Calculated properties

| Crystal | System | Method | Remark | Charge state stable for all Fermi levels in the Ge band gap [e] |
|---|---|---|---|---|
| Ge dangling bond (Ge_3≡Ge•) with added F near the GeO₂/Ge(001) interface | 0.8 Å into the Ge from interface 1 | DFT (r2SCAN) | one site in one model; shallow levels aren't counted; a lower structure may be missing | 0.00 |